Simulation summary

When Fm-3m NbN(100) deposited on Amm2 BaTiO3(100) is calculated with r²SCAN+rVV10 with HSE06 band edges (remark: this method failed a lab check: a barrier's change between two metals on one substrate), the electron barrier is 0.17 eV and the hole barrier is 3.35 eV.
When Ta5Si3 on Si(001), with segregated Sb is calculated with r²SCAN with HSE06 band edges (remark: this method failed its lab check), the electron barrier is 0.39 eV and the hole barrier is 0.73 eV.
We ran r²SCAN+rVV10 with HSE06 band edges on Pm-3m ScPt(110) on Amm2 BaTiO3(010) (remark: this method failed a lab check: a barrier's change between two metals on one substrate) and found that its electron barrier is 0.14 eV and its hole barrier is 3.37 eV.
We ran r²SCAN with HSE06 band edges on a ZrSi2/ZnTe(001) Schottky junction (remark: this method failed a lab check: a barrier's change between two contacts on one III–V crystal; this method failed a lab check: a barrier's change between two nitrides or other such compounds on Si or Ge) and found that its electron barrier is 0.62 eV and its hole barrier is 1.34 eV.
We ran r²SCAN with HSE06 band edges on a Ni3B/c-BN(110) Schottky junction (remark: this method failed its lab check) and found that its electron barrier is 2.78 eV and its hole barrier is 3.01 eV.
We ran r²SCAN with HSE06 band edges on a NbPd3/AlGaN2(000-1) Schottky junction (remark: this method failed its lab check) and found that its electron barrier is 2.18 eV and its hole barrier is 2.00 eV.
When a TaCr2/Ge(100) Schottky junction is calculated with r²SCAN with HSE06 band edges (remark: this method failed its lab check), the electron barrier is 0.52 eV and the hole barrier is 0.13 eV.
When Be(0001) in contact with CaF2(111) is calculated with r²SCAN+rVV10 with HSE06 band edges, the electron barrier is 3.97 eV.